Calculated properties

We ran r²SCAN with HSE06 band edges on a fluorine-site vacancy in Na3ScF6 (space group P2_1/c) (reduced coordinates (0.15, 0.18, 0.45), position 4e) and found that its photoluminescence linewidth at 300 K for recombination of a valence-band hole with the defect in charge state 0 is 0.87 eV.
We ran r²SCAN+rVV10 with HSE06 band edges on a mercury interstitial in HgZnSe2 (space group Pna2_1) (remark: further charges may be stable) and found that its photoluminescence linewidth at 300 K for recombination of a valence-band hole with the defect in charge state +1 is 0.32 eV.
We ran r²SCAN with HSE06 band edges on aluminum incorporated on the silicon sublattice in Ba3SiO5 (space group I4/mcm) (remark: further charges may be stable) and found that its emission linewidth at 300 K for electron capture by the 0 charge state is 0.48 eV.
When Co on Mg's site in MgGeP2 (space group I-42d) is calculated with r²SCAN with HSE06 band edges, the photoluminescence linewidth at 300 K for recombination of a valence-band hole with the defect in charge state -1 is 0.25 eV.